DFT results

| formula | case | functional | remark | log10(rate on oxidised Cu / rate on SiOCH) at 250 °C | log10(rate on oxidised Cu / rate on SiOCH) at 350 °C |
|---|---|---|---|---|---|
| Cu₂O(100) model of Cu native oxide (5.6 bridging OH nm⁻²) compared with the methylated amorphous SiO₂ model of SiOCH (2.8 Si-CH₃ nm⁻², 1.4 OH nm⁻²) | initial uptake of bis(ethylcyclopentadienyl)ruthenium after the inhibitor acetylacetone (enol) (100 Pa; a full layer wherever it stays), precursor partial pressure 10 Pa | transition-state theory on rev-vdW-DF2//r2SCAN+rVV10 (no better than guessing on published processes) | this method missed its lab check on sticking probabilities; first steps on ideal surfaces, not a film's selectivity; one patch of a glass that a learned potential made; the slab may have a lower form; this approach missed its lab check on selectivity; uptake on SiOCH may be too high; uptake on oxidised Cu may be too low | -14.0 | -11.8 |